DFT results

* LiMoO2 in Pmmn, neutral Mo vacancy, Mo-rich: r2SCAN+U formation energy 1.80 eV
* CuMnTeO6 (001) surface in C2: the study of adsorption in HSE06 (starting from r2SCAN's structures) adsorption energy of H2O by HSE06 -1.00 eV, adsorption energy of NH3 by HSE06 -1.27 eV, adsorption energy of H2O less that of NH3 by HSE06 0.27 eV
* Li31MnO8Cl16 in P4mm: r2SCAN meta-GGA volume 13.3 Å³ per atom
* SrY9Ga2S8 (101) surface in P2/m: GGA-PBEsol surface energy 0.88 J/m²
* LiNbO3-type PbZnO3 in R3c: r2SCAN, at 300 K with vibrations volume at 300 K with vibrations by r2SCAN 12.37 Å³ per atom
* Cs2NiPt3Ge4 in C222: GGA-PBEsol volume 23.6 Å³ per atom
* Ta2MnCo3 (11-20) surface in R-3m: r2SCAN meta-GGA surface energy 2.86 J/m²
* Bi2CoIrSe2 in P2_1: HSE06 hybrid DFT theoretical least direct gap 1.11 eV